MS2 gives ZrWNbC3 (P3m1) a density of states within about 0.2 eV of the Fermi energy of 0.344 states/eV per atom. DFT-PBEsol gives Si3Sb4 (P-43m) a bulk elastic modulus of 49 GPa. PBEsol+D3 gives CsHgZn₃As₃ (#25) a calculated band gap E_g of 0.00 eV. DFT-PBEsol predicts that Au₂Ag₂In (#15) has an atomic volume of 17.6 Å³/atom. DFT (r2SCAN) predicts that PtAgCu6 (P4/mmm) has an atomic volume of 12.7 Å³/atom. rVV10 gives Mo3TaSe8 (P-3m1) (remark: doubtful: it includes the strain energy of another functional's geometry) a formation enthalpy of -0.42 eV atom⁻¹. SevenNet-0 (machine-learned potential) predicts that CrVNbN₃ (#107) (remark: doubtful: it relaxed to a cell whose proportions differ from the given one's by over 8%) has an elastic tensor component C44 of 36.60 GPa, a Poisson's ratio ν_H in the Hill approximation of 0.382, an aggregate compressional wave velocity V_P of 7.347 km s⁻¹, a polycrystalline shear wave velocity of 3.209 km s⁻¹ and a Debye temperature from elastic constants of 504.9 K. DFT (r2SCAN) predicts that TiTaFeCo (#216) has an elastic tensor component C12 of 123.2 GPa, an elastic tensor component C44 of 81.83 GPa, a max. atomic spin moment m_s of 1.444 Bohr magnetons, a m_L (most magnetic element) of 0.064 Bohr magnetons, a Poisson's ratio ν_H in the Hill approximation of 0.299 and an aggregate compressional wave velocity V_P of 5.383 km s⁻¹.